Calculated properties

(Mg, Ta)-codoped t-HfO2 (P42/nmc) with dopants on 3.12% and 6.25% of cation sites, respectively, stress-free, one quasi-random Hf29Ta2MgO64 cell
functional: r2SCAN+rVV10
remark: the tetragonal cell is distorted, and is tetragonal only on average
effective coordination number of Ta: 5.3
mean bond length of Ta: 1.980 Å
effective coordination number of Hf: 6.5
mean bond length of Hf: 2.130 Å
effective coordination number of Mg: 5.5
mean bond length of Mg: 2.098 Å